Computed values

With PBEsol on HSE06 geometries, we obtain for the (O$_{\mathrm{i}}$ + Hf$_{\mathrm{Zr}}$) complex in monoclinic ZrO$_2$ (charge +1, spin 1/2, about C1 symmetry, nucleus: O with 1 O at 1.37 Å, 2 Zr at 2.19 to 2.58 Å and 1 Hf at 2.81 Å, part of the defect and with the most spin) (remark: this charge is never the stable one; the sign means little, as η is near 1) a quadrupole coupling eQVzz/h of ¹⁷O of 12.4 MHz.
With r2SCAN on HSE06 geometries, we obtain for the (Ge$_{\mathrm{Al}}$ + C$_{\mathrm{O}}$) complex in alpha-Al$_2$O$_3$ (charge +1, spin 1, about C1 symmetry, nucleus: O with 4 Al at 1.86 to 2.00 Å, 2.68 Å from the atom with the most spin) a quadrupole coupling eQVzz/h of ¹⁷O of 2.09 MHz and a net spin on the atom (in its Voronoi cell) of 0.046 electrons.
Calculations on Be on Ga's site next to Zr on Ga's site in beta-Ga2O3 (C2/m) (charge +1, spin 1/2, on the Ga site with 4 O at a mean 1.84 Å and the Ga site with 6 O at a mean 2.00 Å, about C1 symmetry, nucleus: O with 1 Be at 1.87 Å and 2 Ga at 2.11 Å, with the most spin) with r2SCAN on HSE06 geometries yield a quadrupole coupling eQVzz/h of ¹⁷O of -12.7 MHz and a net spin on the atom (in its Voronoi cell) of 0.838 electrons.
With r2SCAN on HSE06 geometries, we obtain for the (N$_{\mathrm{O}}$ + Ge$_{\mathrm{Y}}$) complex in cubic Y$_2$O$_3$ (Ia-3) (charge +3, spin 1/2, on the Y site with 6 O at a mean 2.28 Å, about C1 symmetry, nucleus: O with 1 Ge at 1.93 Å and 3 Y at 2.35 to 2.40 Å, 2.93 Å from the atom with the most spin) a quadrupole coupling eQVzz/h of ¹⁷O of -4.68 MHz and a net spin on the atom (in its Voronoi cell) of 0.015 electrons.
With r2SCAN on HSE06 geometries, we obtain for Ti on Hf's site next to Zr on Hf's site in HfO2 (Pca21) (charge -2, spin 1, about C1 symmetry, nucleus: O with 1 Zr at 2.03 Å, 1 Hf at 2.04 Å and 1 Ti at 2.15 Å, 2.15 Å from the atom with the most spin) (remark: the electron may be partly the host's own; the sign means little, as η is near 1) a quadrupole coupling eQVzz/h of ¹⁷O of 1.07 MHz.
Calculations on the (H$_{\mathrm{i}}$ + Mg$_{\mathrm{Ti}}$) complex in tetragonal TiSrO$_3$ (charge 0, spin 1/2, about C1 symmetry, nucleus: O with 1 Ti at 2.02 Å, 1 Mg at 2.05 Å and 3 Sr at 2.77 to 2.81 Å, with the most spin) with r2SCAN on HSE06 geometries (remark: this charge is never the stable one; some of the distortion may be the host's own) yield a quadrupole coupling eQVzz/h of ¹⁷O of -10.6 MHz and a net spin on the atom (in its Voronoi cell) of 0.601 electrons.
With r2SCAN on HSE06 geometries, we obtain for the (Ti$_{\mathrm{Hf}}$ + Si$_{\mathrm{Hf}}$) complex in zircon-type HfSiO$_4$ (charge -1, spin 1/2, about Cs symmetry, nucleus: O with 1 Si at 1.63 Å, 1 Ti at 1.97 Å and 1 Hf at 2.17 Å, 1.97 Å from the atom with the most spin) a quadrupole coupling eQVzz/h of ¹⁷O of -2.43 MHz and a net spin on the atom (in its Voronoi cell) of 0.018 electrons.
Calculations on the Mo$_{\mathrm{Ge}}$ defect in rutile GeO$_2$ (P4$_2$/mnm) (charge +1, spin 1/2, about D2h symmetry, nucleus: O with 2 Ge at 1.91 to 1.92 Å and 1 Mo at 1.92 Å, 1.92 Å from the atom with the most spin, mean of 2 alike) with r2SCAN on HSE06 geometries yield a quadrupole coupling eQVzz/h of ¹⁷O of 4.49 MHz and a net spin on the atom (in its Voronoi cell) of -0.007 electrons.
Calculations on the (Li$_{\mathrm{Mg}}$ + B$_{\mathrm{Mg}}$) complex in rock salt MgO (charge -1, spin 1/2, about Cs symmetry, nucleus: O with 5 Mg at 1.96 to 2.05 Å, 2.75 Å from the atom with the most spin) with r2SCAN on HSE06 geometries yield a quadrupole coupling eQVzz/h of ¹⁷O of 1.52 MHz and a net spin on the atom (in its Voronoi cell) of 0.042 electrons.
Calculations on the Mo$_{\mathrm{Ti}}$ defect in rutile (TiO$_2$) (charge +1, spin 1/2, about Cs symmetry, nucleus: O with 1 Mo at 1.79 Å and 2 Ti at 2.15 Å, 1.79 Å from the atom with the most spin) with r2SCAN on HSE06 geometries (remark: its structure isn't quite that of the measured centre) yield a quadrupole coupling eQVzz/h of ¹⁷O of 0.33 MHz and a net spin on the atom (in its Voronoi cell) of -0.024 electrons.
With r2SCAN on HSE06 geometries, we obtain for the Cd$_{\mathrm{Sn}}$ defect in cassiterite (SnO$_2$) (charge -1, spin 1/2, about C2h symmetry, nucleus: O with 2 Sn at 2.01 Å and 1 Cd at 2.16 Å, 3.05 Å from the atom with the most spin, mean of 2 alike) a quadrupole coupling eQVzz/h of ¹⁷O of 6.56 MHz and a net spin on the atom (in its Voronoi cell) of 0.083 electrons.
Calculations on La on Zr's site next to La on Zr's site in HfZrO4 (Pc) (polar orthorhombic phase, Hf and Zr in alternate (001) planes, charge -1, spin 1/2, about C1 symmetry, nucleus: O with 1 O at 2.06 Å, 2 Hf at 2.17 to 2.36 Å and 2 Zr at 2.23 to 2.27 Å, 2.06 Å from the atom with the most spin) with r2SCAN on HSE06 geometries (remark: this charge is never the stable one) yield a quadrupole coupling eQVzz/h of ¹⁷O of -5.87 MHz and a net spin on the atom (in its Voronoi cell) of 0.385 electrons.
With r2SCAN on HSE06 geometries, we obtain for Fe on La's site in hexagonal La2O3 (P-3m1) (charge 0, spin 5/2, about C3v symmetry, nucleus: O with 5 La at 2.41 to 2.82 Å, 3.53 Å from the atom with the most spin, mean of 3 alike) a quadrupole coupling eQVzz/h of ¹⁷O of 1.26 MHz and a net spin on the atom (in its Voronoi cell) of 0.003 electrons.
With r2SCAN on HSE06 geometries, we obtain for the P$_{\mathrm{Si}}$ defect in ZrSiO$_4$ (I4$_1$/amd) (charge 0, spin 1/2, about Cs symmetry, nucleus: O with 1 Si at 1.63 Å and 2 Zr at 2.09 to 2.33 Å, 2.33 Å from the atom with the most spin) (remark: this charge is never the stable one) a quadrupole coupling eQVzz/h of ¹⁷O of -2.81 MHz and a net spin on the atom (in its Voronoi cell) of 0.007 electrons.
Calculations on the (Na$_{\mathrm{i}}$ + Hf$_{\mathrm{Si}}$) complex in α-quartz SiO$_2$ (charge 0, spin 1/2, about C1 symmetry, nucleus: O with 2 Si at 1.62 to 1.63 Å, 3.39 Å from the atom with the most spin) with r2SCAN on HSE06 geometries (remark: this charge is never the stable one) yield a quadrupole coupling eQVzz/h of ¹⁷O of -5.26 MHz and a net spin on the atom (in its Voronoi cell) of 0.029 electrons.